DFT results

Q: What does DFT (r2SCAN) give for Ga2Ni5Sb (100) (I4/mmm, tetragonal) (film 5.6 angstroms in thickness)?
A: The mean nearest-neighbor separation is 2.431 Å, the geometric slab thickness excluding atomic radii is 4.196 Å and the minimum interatomic distance is 2.339 Å.

Task: estimate the DFT (r2SCAN) result for HfNZr (11-20) (P3m1, trigonal) (film 8.1 angstroms in thickness).
Answer: work function 3.0 eV